DFT results

AlF_ads → Al_ads + F_ads on the (111) surface of iridium was studied in optB88-vdW//rev-vdW-DF2 (remark: the same calculation in rev-vdW-DF2 missed its lab check), where its activation barrier from the adsorbed reactant equals 2.53 eV and its energy of the transition state relative to the gas-phase reactant equals -0.81 eV.
one Pb atom on free-standing pristine monolayer 1H-NbS2 (at the transition state for passing through) was studied in rev-vdW-DF2, where its deformation energy of the sheet equals 5.70 eV.
A surface O atom (bonded to 2 Al, and to Ta of the adsorbate; level with the adsorbate-free surface's top heavy atom) beside the adsorbed product of the step O-H* + TaCl5 → O-TaCl4* + HCl on hydroxylated α-Al2O3(0001), with 15.3 bridging OH per nm² (coverage 0.73 per nm²) was studied in r²SCAN ΔSCF on r²SCAN+rVV10 geometries (remark: its lab check passed, but had no case like this; the product may have lower forms), where its core-level O 1s binding energy (from the vacuum level of the adsorbate-free surface, calibrated to one measured line) equals 534.71 eV, its core-level O 1s binding-energy shift (relative to the substrate's own line) equals 0.47 eV, its initial-state part of the O 1s shift (relative to the substrate's own line) equals 0.99 eV and its final-state (screening) part of the O 1s shift (relative to the substrate's own line) equals -0.52 eV.
the dissociation of gaseous Se(SiH₃)Cl⁻ into SeCl and SiH₃⁻ was studied in ωB97M-V//ωB97X-D3(BJ) (remark: not checked against measurements), where its dissociation energy at 0 K equals 3.49 eV.
Within ωB97M-V//r²SCAN+rVV10, the reaction O-H* + O-GaMe2* → (O)2GaMe* + CH4 (later ligand exchange; following O-H* + GaMe3 → O-GaMe2* + CH4; the grafted Ga is bonded to one O and one OH of the surface) on amorphous SiO₂ with 4.1 OH groups per square nanometer (1.45 nm² cell) (remark: not checked against measurements; one patch of a glass that a learned potential made) is found to have a reaction energy (to the separated products) of -0.05 eV, a reaction energy (to the separated products, at the best site found) of -0.17 eV, a reaction energy (to the adsorbed products, before desorption) of -0.20 eV and a desorption energy of the gaseous product of 0.14 eV.
Within r²SCAN, a Mo-for-C substitution in 4H-CSi (4H polytype, hexagonal (h) C site, charge +2, Mo relaxed off the site, like an interstitial beside a vacancy) is found to have an on-site force constant of Mo (softest direction) of 21.0 eV/Å², an on-site force constant of Mo (intermediate direction) of 38.3 eV/Å² and an on-site force constant of Mo (stiffest direction) of 38.9 eV/Å².
An O atom (bonded to 1 Al at 1.77 Å and 2 Hf at 2.05 to 2.57 Å; 1.6 Å from the defect's centre; 0.5 Å into the amorphous HfO2 from the interface) at an O vacancy (charge +2; 1.0 Å into the amorphous Al2O3 from the interface) in a stack of a-HfO₂/a-Al₂O₃ stack was studied in HSE06 ΔSCF (remark: atoms' shifts narrowly missed their lab check; one small model of the interface; includes a wider rearrangement of the stack), where its core-level O 1s binding-energy shift (relative to the same atom without the defect) equals 0.71 eV.
A Ga atom (bonded to 4 O; 2.87 Å from the defect) at interstitial H (charge +1; as a hydroxyl; nearest metals In at 2.5 Å, Zn at 2.6 Å, In at 2.6 Å, Zn at 2.7 Å and Ga at 2.9 Å) in low-density amorphous InGaZnO₄ (5.53 g/cm³) was studied in LAK on r²SCAN geometries (remark: such values missed their lab check; a learned potential made the glass; includes a lasting rearrangement of the glass), where its quadrupole coupling C_Q of ⁷¹Ga equals -25.0 MHz.
Within PBE0-D3(BJ), the gas-phase reaction Y(tfac)3 → Y(tfac)2 + tfac (tfac: trifluoroacetylacetonato) is found to have a Y-O distance to the leaving ligand in the reactant of 2.247 Å, a total Wiberg-Mayer bond order to the leaving ligand of 0.85, a Bader charge on the leaving ligand in the reactant of -0.79 e and an electronic dissociation energy to unrelaxed fragments of 621 kJ/mol.
Within r²SCAN, Mn at the Σ9 (221)[1-10] symmetric tilt grain boundary in fcc Cu (1.3 solute atoms per nm²) (remark: this method missed its lab check) is found to have a segregation energy from its most stable site in bulk Cu (negative if bound) (most stable site) of -0.11 eV.
Within HSE06 on r²SCAN geometries, an O atom (bonded to 1 In, 2 Ga and 1 Zn; 3.38 Å from the defect) at interstitial H (charge -1; as a hydroxyl; nearest metals Ga at 2.4 Å, Zn at 2.7 Å, Ga at 2.9 Å, In at 3.1 Å and In at 3.2 Å) in amorphous multicomponent oxide with In, Ga and Zn cations in a mole ratio of 1:3:2 (remark: such values missed their lab check; a learned potential made the glass; metals trap two of the electrons, and in HSE06 such forms are almost never as stable as charge +1; includes a lasting rearrangement of the glass) is found to have a quadrupole coupling C_Q of ¹⁷O of 3.10 MHz.
Within HISS, a S-for-N substitution in beta-N₄Si₃ (on the N site with 3 Si neighbours at a mean 1.74 Å, net spin 1 μB at charge -2 and 0 μB at charge -3, in a metastable form at charge -3) (remark: it has rearranged away from the named sites; one charge is never the lowest (negative U); such barriers missed their lab check, and real ones can be far lower) is found to have a classical capture barrier from the configuration-coordinate curves (electron capture at charge -2) of 0.04 eV and a Marcus capture barrier (electron capture at charge -2) of 0.02 eV.
Within r²SCAN + Boltzmann transport with a constant mean free path, Hf5GaSn3 (space group P63/mcm) (r2SCAN structure) (remark: this method missed its lab check; the bands' parts of the mean Hall coefficient nearly cancel, so unequal scattering could change even its sign; so anisotropic that a polycrystal's value can lie far from the mean) is found to have an ordinary weak-field Hall coefficient at 295 K (negative if electron-like) (field along a) of -0.072 ×10⁻¹⁰ m³/C, an ordinary weak-field Hall coefficient at 295 K (negative if electron-like) (field along c) of -4.09 ×10⁻¹⁰ m³/C and an ordinary weak-field Hall coefficient at 295 K (negative if electron-like) (averaged over directions) of -1.41 ×10⁻¹⁰ m³/C.
Within r²SCAN+rVV10, the etch step (*Ge)SiCl3 + Cl(g) → *Ge• + SiCl4(g) (Cl• breaking the last Si-Ge back bond, from the Si side; once the site has reacted with 2 Cl2; Ge in place of three of the site's Si neighbours) on Si(100)-(2×1) slab fully Cl-capped at the dimers, one Cl per dimer atom (1.18 nm² cell) (remark: this method missed its lab check on barriers; a lower path may exist; includes the strain of a crowded layer; semilocal DFT tends to lower or remove radicals' barriers) is found to have an activation barrier (from the adsorbed state) of 0.46 eV.
Within ωB97M-V//ωB97X-D3(BJ), the gas-phase dissociative ionization e⁻ + HfCl4(PH3) → HfCl3(PH3) + Cl⁺ + 2 e⁻ (remark: not checked against measurements) is found to have a thermochemical threshold energy at 0 K of 18.07 eV.
A C atom (in C8H10O2Ru; bonded to 3 H and C; one of 2 alike) of the adsorbed product of the step Ru(dmbd)(CO)3 → Ru(dmbd)(CO)2* + CO* (dmbd = 2,3-dimethylbutadiene) on adsorbate-free Mo(110) (coverage 0.89 per nm²) was studied in RPBE ΔSCF on r²SCAN+rVV10 geometries (remark: its lab check passed, but had no case like this; the product may have lower forms; a charge-transfer final state, so the main line may lie higher), where its core-level C 1s binding energy (from the Fermi level, calibrated to one measured line) equals 284.89 eV.
wurtzite AlN carrying Hf on the cation sublattice at 4.17% site occupancy and C on the anion sublattice at 4.17% site occupancy (stress-free, one quasi-random Al46Hf2C2N46 cell, single domain) was studied in DFT-LDA (remark: not checked against measurements), where its piezoelectric constant e33 equals 2.12 C/m², its piezoelectric constant e31 equals -0.74 C/m², its piezoelectric constant e15 equals -0.32 C/m² and its piezoelectric constant e31,f of a clamped film equals -1.46 C/m².
One NH3 molecule in hydrogenated amorphous silicon carbonitride (SiCN:H) with 21% H (modelled as Si46N32C26H28) (at one cell's lowest site, centred 2.33 Å from the nearest atom of the undisturbed glass, closest contact N to H 2.18 Å, at rest) was studied in r²SCAN+rVV10 (remark: the glass is a bond-switching model; for the intact gas, which may also react with the glass), where its Bader charge of the molecule equals 0.02 e, its longest bond length in the molecule equals 1.023 Å, its largest displacement of an atom of the glass equals 1.33 Å and its strain energy of the glass equals 0.01 eV.
Within transition-state theory on ωB97M(2)//PBE0-D3(BJ), the gas-phase reaction MoF6 + NH3 → MoF5(NH2) + HF (remark: not checked against measurements; the barrier from the reactants' complex may be much higher) is found to have a log10 of the rate per molecule in s⁻¹ under 100 Pa of the co-reactant (200 °C) of -6.0, a log10 of the rate per molecule in s⁻¹ under 100 Pa of the co-reactant (300 °C) of -4.5 and a log10 of the rate per molecule in s⁻¹ under 100 Pa of the co-reactant (400 °C) of -3.3.
The Mn-Mn pair (Mn on Co's site) in Co (space group Fm-3m) (108-site supercell, 4.98 Å apart, on lattice sites 4.97 Å apart, sharing 1 host neighbour, parallel moments) was studied in RPBE on rescaled r²SCAN geometries (remark: the same calculation in r2SCAN missed its lab check on indium's pairs in Cu and Ag), where its binding energy (positive if they attract) equals -0.011 eV.
Within PBE0-D3(BJ)/SMD//B3LYP-D4, the breaking of the Si-O bond in a cluster model of SiO₂, Si(OH)₂F-OSiH₃, on reaction with OH⁻ in the aqueous phase (3 further explicit waters, etchant at 1 mol/L, associative path) (remark: this method missed its lab check; the change with temperature is unreliable) is found to have a log10 of the Eyring rate per bond in s⁻¹ (80 °C, 1 mol/L of etchant) of 4.0.
Within HSE, a Ce-for-B substitution in h-BN (remark: less sure for a partly filled d or f shell; the host's gap may be too narrow; not checked against measurements) is found to have a transition level above valence band (+1/0) of 2.19 eV, a transition level below conduction band (+1/0) of 3.32 eV, a transition level above valence band (0/-1) of 4.92 eV and a transition level below conduction band (0/-1) of 0.59 eV.
The initial uptake of MoCl5 after the inhibitor (dimethylamino)trimethylsilane (100 Pa; a full layer wherever it stays) on bare Mo(110) versus α-cristobalite SiO2(101) with 4.9 NH2 per nm² (precursor at 10 Pa) was studied in transition-state theory on optB88-vdW//r²SCAN+rVV10 (no better than guessing on published processes) (remark: r2SCAN+rVV10 missed its lab check on sticking probabilities; first steps on ideal surfaces, not a film's selectivity; the slab has a lower form; this approach missed its lab check on selectivity; uptake on Mo(110) may be too high), where its log10 of the uptake rate on Mo(110) over that on aminated cristobalite (250 °C) equals 0.0, its log10 of the uptake rate on Mo(110) over that on aminated cristobalite (400 °C) equals 0.0 and its log10 of the uptake rate on Mo(110) over that on aminated cristobalite (550 °C) equals 0.1.
Within rev-vdW-DF2, *CH₃C(CH₂)C(CH₃)CH₂O → *CH₃C(CH₂)C(CH₃)CHO + *H over Ru(10-15) (remark: this method missed its lab check) is found to have an activation barrier from the adsorbed reactant of 0.73 eV.